Cr$_{5}$MgSe$_{8}$ in F-43m by PET-OMat-S (machine-learned potential) -> longitudinal speed of sound in a polycrystal 4.230 km/s, transverse speed of sound in a polycrystal 1.822 km/s, elastic Debye temperature 219.2 K
fcc Ag by PET-OMat-S (machine-learned potential) -> longitudinal speed of sound in a polycrystal 3.409 km/s, transverse speed of sound in a polycrystal 1.476 km/s, elastic Debye temperature 189.9 K [measured: longitudinal speed of sound 3.6 km/s (approximate), transverse speed of sound 1600 m/s, Debye temperature 225 K (fcc)]
AlIrNbLi in F-43m by PBEsol -> longitudinal speed of sound in a polycrystal 5.809 km/s, transverse speed of sound in a polycrystal 3.271 km/s, elastic Debye temperature 446.4 K
V6PdGa in Pm-3 by MACE-MPA-0 (machine-learned potential) -> longitudinal speed of sound in a polycrystal 5.240 km/s, transverse speed of sound in a polycrystal 2.550 km/s, elastic Debye temperature 356.5 K
SnCdCu$_{2}$Te$_{4}$ in Aem2 by PBEsol (remark: doubtful: it relaxed to a cell whose proportions differ from the given one's by over 8%) -> longitudinal speed of sound in a polycrystal 3.351 km/s, transverse speed of sound in a polycrystal 1.563 km/s, elastic Debye temperature 169.5 K
Sc$_{4}$As$_{3}$P in Pm-3m by PET-OMat-S (machine-learned potential) -> longitudinal speed of sound in a polycrystal 5.889 km/s, transverse speed of sound in a polycrystal 3.436 km/s, elastic Debye temperature 416.5 K
Au$_{5}$PtRhFe in Pmm2 by r2SCAN -> longitudinal speed of sound in a polycrystal 3.592 km/s, transverse speed of sound in a polycrystal 1.452 km/s, elastic Debye temperature 193.3 K
In$_{2}$Ni$_{2}$Eu in C2/m by PBEsol -> longitudinal speed of sound in a polycrystal 3.715 km/s, transverse speed of sound in a polycrystal 1.875 km/s, elastic Debye temperature 231.6 K
CdCu$_{7}$ in Fm-3m, lattice fixed to that of Cu$_{7}$In by PET-OMAD-S (machine-learned potential) -> longitudinal speed of sound in a polycrystal 4.540 km/s, transverse speed of sound in a polycrystal 2.218 km/s, elastic Debye temperature 319.1 K
Mn$_{2}$SiSe$_{4}$ in I-42m by r2SCAN (remark: doubtful: it relaxed to a cell whose proportions differ from the given one's by over 8%) -> longitudinal speed of sound in a polycrystal 3.537 km/s, transverse speed of sound in a polycrystal 1.818 km/s, elastic Debye temperature 204.8 K
PdPtRu$_{6}$ in Fm-3m by PET-OMat-S (machine-learned potential) -> longitudinal speed of sound in a polycrystal 6.098 km/s, transverse speed of sound in a polycrystal 3.536 km/s, elastic Debye temperature 483.3 K
CaMgRb$_{2}$F$_{6}$ in Fm-3m by PET-MAD-S 1.6 (machine-learned potential) -> longitudinal speed of sound in a polycrystal 5.367 km/s, transverse speed of sound in a polycrystal 2.999 km/s, elastic Debye temperature 400.6 K